First-principles data

| formula | system | functional | remark | σ_surf along the 5.06 Å cell vector (tension-positive convention) [N/m] | surface shear stress magnitude along the 5.06 Å cell vector [N/m] |
|---|---|---|---|---|---|
| free-standing ZrO2 slab (parent phase: polar orthorhombic Pca21, orientation: (101), cation layers: 8) | polar axis c, with 4 H2O taken up on each face and 1 × (H⁺ taken off on the positive face and H⁺ added on the negative face) per 37 Å² cell | r²SCAN+rVV10 | not checked against measurements | 0.58 | 0.22 |